First-principles data

formula; case; theory; remark; E_TS(covered) − E_TS(clean), both relative to the gas phase [eV]
CH3CH2I* → CH2CH2I* + H* step on ruthenium(0001) carrying 3.1 preadsorbed N,N'-dimethylacetamidinate (Me-amd) ligands per nm²; 1.59 nm² cell, Me-amd: N,N'-dimethylacetamidinate; rev-vdW-DF2; "this method missed its lab check on clean surfaces' barriers; only an estimate, as no saddle converged; a reactant or product has no intact minimum; the clean surface's cell may differ in width; the clean surface's value is doubtful; further bonds break past the saddle"; 1.47
step Mo((CH3)3CN)2(N(CH3)2)2* ⟶ Mo((CH3)3CN)2(CH3NCH2)(N(CH3)2)* + H* over Mo(110) bearing 4.6 × 10¹⁴ CN cm⁻²; in-plane cell area 1.75 nm²; r²SCAN+rVV10//rev-vdW-DF2; "the same calculation in rev-vdW-DF2 missed its lab check on clean surfaces' barriers; the surface itself rearranges; the layer rearranges into a higher form than its reference, and a lower one may exist; the clean surface's cell may differ in width"; 2.85
reaction Rh(C2H4)2(acac)* → Rh(C2H4)2* + acac* on Rh(211) precovered with 11.2 B per nm²; 1.78 nm² cell, acac: acetylacetonate; r²SCAN+rVV10//rev-vdW-DF2; "the same calculation in rev-vdW-DF2 missed its lab check on clean surfaces' barriers; the slab's lower magnetic state isn't used; it binds differently on the clean surface"; 0.05
the reaction SiH2I2* → SiHI2* + H* on Si-terminated tetragonal MoSi2(112) precovered with 9.7 CO per nm²; 1.24 nm² cell; r²SCAN+rVV10//rev-vdW-DF2; "the same calculation in rev-vdW-DF2 missed its lab check on clean surfaces' barriers; the layer has a lower arrangement that the search missed; the surface itself rearranges; counts from the reactant's rearranged layer; the top may be too high, as its layer is in a higher form than the reactant's; may include a further rebuilding of the surface; the clean surface was searched harder than the layer; it binds differently on the clean surface"; 3.59
reaction Ir(Me-amd)(CO)2* → Ir(Me-amd)(CO)* + CO* on Ir(111) precovered with 11.2 Al per nm²; 1.61 nm² cell, Me-amd: N,N'-dimethylacetamidinate; optB88-vdW//rev-vdW-DF2; "the same calculation in rev-vdW-DF2 missed its lab check on clean surfaces' barriers; the barrier may be far too high, as the path may not begin at the reactant's lowest pose; the surface itself rearranges; the search may have missed a lower arrangement of the layer; it binds differently on the clean surface"; 0.69
elementary step Ni(CH2CHCH2)* → Ni(CH2CHCH)* + H* on NiAl(110) (Al/Ni termination, Al(CH3) precoverage 6.4 nm⁻²); in-plane cell area 0.94 nm²; RPBE//rev-vdW-DF2; "the layer rearranges into a higher form than its reference, and a lower one may exist; it binds differently on the clean surface"; 0.91